tetragonal YSi$_2$NbO$_8$ in #119; PBEsol; calculated energy gap: 2.75 eV
trigonal Zr$_6$C$_2$B in #162, with the lattice vectors of Zr$_6$C$_2$N; r2SCAN; bulk resistivity at room temperature: 36.1 μΩ-cm